Simulation summary

PdNi4AlP (space group P4/mmm), Ga substituting for Al, 1 in 4 | r2SCAN meta-GGA | substitution energy: 0.66 eV
(100)-oriented CoRh<sub>2</sub>W surface (space group Ama2), thickness t = 8.5 Å | HSE06 hybrid DFT | net magnetic moment: 0.35 μB/atom
Sb<sub>2</sub>SnTe<sub>4</sub> (space group R-3m), Ir-for-Sn substitution (Ir<sub>Sn</sub>), 1 out of 4 | DFT (PBEsol) | theoretical gap between filled and empty levels: 0.000 eV
(001)-oriented AuNb<sub>4</sub> surface (space group C2/m), thickness t = 10.8 Å | DFT (PBEsol) | surface energy: 2.41 J/m2
Ca2YO3 (space group C2/m) | r2SCAN meta-GGA | density of states within about 0.4 eV of the Fermi level: 0.184 states/eV per atom
SSb<sub>4</sub>Se<sub>7</sub>Si (space group R3m) | TPSSh | onset of strong absorption (10 per μm): 1.993 eV | reflectance at 589 nm: 38.22 % | refractive index at 589 nm: 4.143 | extinction coefficient at 589 nm: 0.612 | refractive index at 193 nm: 1.123 | extinction coefficient at 193 nm: 1.941
AlGa<sub>5</sub>P<sub>3</sub>Sb<sub>3</sub> (space group Pmm2), neutral P vacancy (V<sub>P</sub>) (site 3 of 3), supercell of 24 atoms | r2SCAN meta-GGA (remark: doubtful) | net spin moment of the cell: 0.500 μB | largest spin moment on one atom: 0.051 μB
CPtSc<sub>3</sub> (space group Imma), neutral C vacancy (V<sub>C</sub>), 30-atom cell, μ<sub>i</sub> = μ<sub>i</sub>(pure element) | DFT (PBEsol) | formation energy: 0.97 eV
Sr4Cd2Bi3Sb (space group Cm) | HSE06 hybrid DFT | energy of mixing from Sr2CdSb2 and Sr2CdBi2 in the Cmc21 structure: 1.079 meV/atom
(100)-oriented CdHgSSe surface (space group Pmn2<sub>1</sub>), thickness t = 10.6 Å | DFT (PBEsol) | ionization energy: 5.67 eV
manganese disulfide, Fe-for-Mn substitution (Fe<sub>Mn</sub>) in a sheet, with 25% iron | r2SCAN meta-GGA | theoretical gap between filled and empty levels: 0.000 eV
CsMoO3 (space group P21/m) | r2SCAN meta-GGA | lattice constant a: 6.318 Å | lattice constant b: 5.475 Å | lattice constant c: 7.661 Å | density: 3.703 g/cm³ | mean distance to the nearest neighbour: 2.082 Å | β of the conventional cell: 110.4 °